Simulation summary

Experimentally, SrMgF4 (Cmcm) has a density of 3.9 g/cm³ (X-ray density, X-ray powder diffraction). strontium magnesium fluoride (SrMgF$_{4}$) in Cmc2$_{1}$ was studied in r2SCAN+rVV10, where its ρ equals 3.99 g/cm^3, its E$_{compound}$ − E$_{competing}$ phases equals 16 meV atom⁻¹ and its E$_{coh}$ equals 5.27 eV per atom.
Within r2SCAN+rVV10, indium vanadium selenide (In$_{7}$VSe$_{20}$) in P1 (no spin) is found to have a ρ of 5.12 g/cm^3 and an E$_{coh}$ of 3.18 eV per atom.
When Cu3SbSe4 (I-42m) is measured, the density is 6 g/cm³ (298 K, pycnometric). famatinite-type Cu$_{3}$SbSe$_{4}$ was studied in r²SCAN, where its ρ equals 5.76 g/cm^3, its E$_{compound}$ − E$_{competing}$ phases equals -6 meV atom⁻¹, its E$_{coh}$ equals 3.28 eV per atom and its DOS(E$_{F}$) equals 0.24 per eV per atom.
silver zinc gallium sulfide (AgZnGaS$_{3}$) in I$\bar{4}$2d was studied in r2SCAN+rVV10, where its ρ equals 4.57 g/cm^3, its E$_{compound}$ − E$_{competing}$ phases equals 17 meV atom⁻¹ and its E$_{coh}$ equals 3.57 eV per atom.
In2AsP in P-4m2 was studied in r²SCAN, where its ρ equals 5.14 g/cm^3, its E$_{compound}$ − E$_{competing}$ phases equals 6 meV atom⁻¹ and its E$_{coh}$ equals 3.14 eV per atom.
Within r²SCAN, palladium indium antimonide (PdInSb) in F$\bar{4}$3m is found to have a ρ of 8.40 g/cm^3, an E$_{compound}$ − E$_{competing}$ phases of 34 meV atom⁻¹, an E$_{coh}$ of 3.42 eV per atom and a DOS(E$_{F}$) of 0.32 per eV per atom.
Within r²SCAN, Sr$_{24}$Nb$_{15}$O$_{64}$Se in R3m is found to have a ρ of 4.71 g/cm^3, an E$_{compound}$ − E$_{competing}$ phases of 74 meV atom⁻¹ and an E$_{coh}$ of 6.18 eV per atom.
Within r²SCAN, Ti$_{4}$VGa$_{3}$ intermetallic in I4/mmm is found to have a ρ of 6.12 g/cm^3, an E$_{compound}$ − E$_{competing}$ phases of 59 meV atom⁻¹, an E$_{coh}$ of 4.42 eV per atom and a DOS(E$_{F}$) of 0.28 per eV per atom.